With LDA, we obtain for CsSrBi(101) surface (space group P4/nmm) (9.6 Å film) (remark: doubtful: it includes the strain energy of another functional's geometry) a surface energy of 0.3 J m-2. With MACE-MPA-0 (machine-learned potential), we obtain for ordered TaTe2.5Se1.5 (space group Pm) a bulk elastic modulus of 34 GPa. With HSE06, we obtain for F substituting for O (F_O) (site 3 of 4) in Y5Ge2O12 (space group C2/m) (1 in 24) a density of states within about 0.4 eV of the Fermi energy of 0.482 states/eV per atom. With r2SCAN+SOC, we obtain for Ba4SrIn6 (space group P-6m2) a density of states within about 0.4 eV of the Fermi energy of 0.647 states/eV per atom.